rhombohedral GeS in R3m, (11-20) surface plane, 5.6 Å slab; DFT (PBEsol); surface formation energy 0.42 J/m^2